Simulation summary

Calculations on SrZnVO4 (I4mm) with PET-OMat-S (machine-learned potential) yield a lowest zone-center optical phonon frequency (negative if imaginary) of -104.8 1/cm. With PET-OMat-S (machine-learned potential), we obtain for Ir4GeSi3 (R3) a lowest zone-center optical phonon frequency (negative if imaginary) of 95.63 1/cm.